{"formula": "Mg11As4Se5", "sg": "I-4m2, No. 119", "xc": "r2SCAN", "formation energy [eV per atom]": -1.10}
{"formula": "Al5O3N3", "sg": "Pmm2, No. 25", "xc": "r2SCAN", "net magnetic moment [μB per atom]": 0.00}
{"formula": "CdSe2O5", "sg": "P21/c, No. 14", "xc": "r2SCAN+rVV10", "theoretical band gap [eV]": 3.79}
{"formula": "Ta2Ru3", "sg": "I4/mmm, No. 139", "xc": "r2SCAN", "remark": "the magnetic order is undecided", "net magnetic moment [μB per atom]": 0.10}